Simulation summary

Q: What does GFN1-xTB (tight binding) give for a P substitutional on S in 2H-moly disulfide (under +1% of biaxial strain in the (0001) plane, 1 in 16)?
A: The calculated widest gap in the density of states around E$_F$ is 0.985 eV and the calculated gap between the highest occupied and lowest unoccupied levels is 0.000 eV.

Task: estimate the DFT-PBEsol result for Zn substituting for Mg in perovskite KMgF3 in Pm-3m (1 in 7).
Answer: calculated widest gap in the density of states around E$_F$ 6.301 eV and calculated gap between the highest occupied and lowest unoccupied levels 6.301 eV

Task: estimate the DFT (r2SCAN) result for a Sb substitutional on Te (site 2 of 2) in monoclinic Sn$_2$Ge$_4$Se$_3$Te$_3$ in Cm, monoclinic (16.7% Sb).
Answer: calculated widest gap in the density of states around E$_F$ 0.463 eV and calculated gap between the highest occupied and lowest unoccupied levels 0.000 eV

Task: estimate the DFT-PBEsol result for monoclinic ordered K$_{0.5}$Li$_{0.5}$NbO$_3$ in C2, monoclinic.
Answer: calculated widest gap in the density of states around E$_F$ 3.614 eV and calculated gap between the highest occupied and lowest unoccupied levels 3.614 eV